{"compound": "Ca2MgCu3Sn4", "space_group": "C222", "system": "Hf substituting for Ca, 1 in 6", "method": "HSE03", "density of states within about 0.4 eV of the Fermi level [states/eV per atom]": 0.267}
{"compound": "tetragonal Ti2NbSn", "space_group": "P42/mmc, #131", "system": "substitutional Zr impurity at the Nb site, sublattice concentration 1/8", "method": "DFT (LDA)", "density of states within about 0.4 eV of the Fermi level [states/eV per atom]": 1.418}
{"compound": "hexagonal Nb5Ga4", "space_group": "P63/mcm, #193", "method": "MS0", "density of states within about 0.4 eV of the Fermi level [states/eV per atom]": 0.464}
{"compound": "Rh2PtAl", "space_group": "I-4m2", "system": "neutral Al-on-Pt antisite, 32-atom cell", "method": "LAK", "density of states within about 0.4 eV of the Fermi level [states/eV per atom]": 0.838}
{"compound": "tetragonal Ni3Cu4", "space_group": "I4/mmm, #139", "system": "neutral Cu monovacancy (site 2 of 2), 35-atom supercell", "method": "r2SCAN+rVV10", "density of states within about 0.4 eV of the Fermi level [states/eV per atom]": 0.806, "largest spin moment on one atom [μB]": 0.693}
{"compound": "rhombohedral Mo3Co3Al2", "space_group": "R32, #155", "system": "substitutional Si impurity at the Al site, sublattice concentration 1/8", "method": "DFT (r2SCAN)", "density of states within about 0.4 eV of the Fermi level [states/eV per atom]": 0.861}
{"compound": "Heusler VNi2Ga", "system": "substitutional Ti impurity at the vanadium site, sublattice concentration 1/8", "method": "DFT (r2SCAN)", "density of states within about 0.4 eV of the Fermi level [states/eV per atom]": 0.850}
{"compound": "pyrochlore Y2Ir2O7", "system": "substitutional In impurity at the Ir site, sublattice concentration 1/8", "method": "DFT (r2SCAN)", "density of states within about 0.4 eV of the Fermi level [states/eV per atom]": 0.413}
{"compound": "A15 Mo3Si", "system": "substitutional Cu impurity at the Si site, sublattice concentration 1/8", "method": "hybrid DFT (HSE06)", "density of states within about 0.4 eV of the Fermi level [states/eV per atom]": 0.375}
{"compound": "tetragonal HfZr2NbN4", "space_group": "P4/mmm, #123", "system": "substitutional Bi impurity at the Zr site, sublattice concentration 1/8", "method": "r2SCAN+SOC", "density of states within about 0.4 eV of the Fermi level [states/eV per atom]": 0.341}
{"compound": "2H-TaS2", "space_group": "P63/mmc, #194", "method": "r2SCAN+rVV10", "density of states within about 0.4 eV of the Fermi level [states/eV per atom]": 0.610}
{"compound": "trigonal CaZnGe", "space_group": "P31m, #157", "system": "neutral Zn monovacancy, 27-atom supercell", "method": "hybrid DFT (HSE06)", "density of states within about 0.4 eV of the Fermi level [states/eV per atom]": 0.238}
{"compound": "La3Y2ScTe6", "space_group": "P-1", "system": "S substituting for Te (next to 3 La, 1 Sc and 2 Y), 1 in 18", "method": "DFT (r2SCAN)", "density of states within about 0.4 eV of the Fermi level [states/eV per atom]": 0.630}
{"compound": "trigonal Sn2AsTe", "space_group": "P-3m1, #164", "system": "substitutional Se impurity at the Te site (site 2 of 2), sublattice concentration 1/9", "method": "hybrid DFT (HSE06)", "density of states within about 0.4 eV of the Fermi level [states/eV per atom]": 0.389}
{"compound": "tetragonal BaMnAlIn2", "space_group": "P4/mmm, #123", "method": "r2SCAN+rVV10", "density of states within about 0.4 eV of the Fermi level [states/eV per atom]": 0.465}
{"compound": "tetragonal Ba2AuIn3Al4", "space_group": "P-4m2, #115", "method": "DFT (r2SCAN)", "density of states within about 0.4 eV of the Fermi level [states/eV per atom]": 0.355}